Calculated properties

rhombohedral Mn₂Ni₄InGa (R3̄m), uniaxial strain ε = -3.6% along [11̄00] | PET-OMat-S (machine-learned potential) | strain energy per atom 3.507 meV/atom | uniaxial stress (tension positive) -3.421 GPa
CoPdNi2 (C2/m), +2% uniaxial strain along [100] | EAM (force field) | strain energy per atom 2.703 meV/atom | uniaxial stress (tension positive) 3.483 GPa
Nb₂SeTe₃, two-dimensional crystal, εxx = +1.6%, other strain components zero, x ∥ shortest lattice vector | PET-OMAD-S (machine-learned potential) | strain energy per atom 1.695 meV/atom | uniaxial stress as force per unit width (positive for tension) 0.824 N/m
trigonal NiCuAl (P3m1), +3.6% equibiaxial strain in (101̄0), other strain components zero | EAM (force field) | strain energy per atom 18.20 meV/atom | average in-plane stress (σxx + σyy)/2 (tensile > 0) 6.200 GPa
PtNi3Si4 (Pm), -3% uniaxial strain along [010] | CHGNet 0.3.0 (machine-learned potential) | strain energy per atom 1.710 meV/atom | uniaxial stress (tension positive) -1.315 GPa
ScInAlN3 (P3m1), -4.5% uniaxial strain along [1-100], other dimensions held | DFT-LDA | strain energy per atom 31.66 meV/atom | uniaxial stress (tension positive) -22.19 GPa
monoclinic ScCu₂InO₄ (C2/m), (010) in-plane biaxial strain of +2% | GGA-PBEsol | strain energy per atom 9.129 meV/atom | average in-plane stress (σxx + σyy)/2 (tensile > 0) 5.674 GPa
monoclinic NaFeO₂ (C2/m), uniaxial strain ε = -1% along [001] | PET-OMat-S (machine-learned potential) (remark: doubtful) | strain energy per atom 0.625 meV/atom | uniaxial stress (tension positive) -1.795 GPa
HfZrN₂Br₂, two-dimensional crystal, uniaxial ΔL/L0 = +1.5% along the in-plane direction orthogonal to a shortest lattice vector | PET-MAD-S 1.6+D3(BJ) (machine-learned potential) | strain energy per atom 1.636 meV/atom | uniaxial stress as force per unit width (positive for tension) 1.851 N/m
trigonal CdZnSe₂ (P3m1), (0001) in-plane biaxial strain of +1% | Stillinger-Weber (force field) | strain energy per atom 2.027 meV/atom | average in-plane stress (σxx + σyy)/2 (tensile > 0) 1.280 GPa
orthorhombic ZnSb, +2% strain along [100], no Poisson relaxation | GGA-PBEsol | strain energy per atom 2.729 meV/atom | uniaxial stress (tension positive) 1.789 GPa
TaNbAs2P2 (Cm), +2% uniaxial strain along [001] | GGA-PBEsol | strain energy per atom 4.650 meV/atom | uniaxial stress (tension positive) 4.525 GPa
Ge2STe (Cm), -1% biaxial strain in the (100) plane | GGA-PBE | strain energy per atom 1.351 meV/atom | average in-plane stress (σxx + σyy)/2 (tensile > 0) -0.851 GPa
GeSi2 (C2/m), +3% uniaxial strain along [100] | SevenNet-l3i5 (machine-learned potential) | strain energy per atom 6.298 meV/atom | uniaxial stress (tension positive) 3.146 GPa
monoclinic Co₂InSb (P2₁), +1.5% strain along [001], no Poisson relaxation | r²SCAN | strain energy per atom 1.857 meV/atom | uniaxial stress (tension positive) 2.681 GPa
Si2GeO6 (C222), +2% biaxial strain in the (001) plane, other dimensions held | PET-OMAD-S+D3(BJ) (machine-learned potential) | strain energy per atom 8.563 meV/atom | average in-plane stress (σxx + σyy)/2 (tensile > 0) 4.612 GPa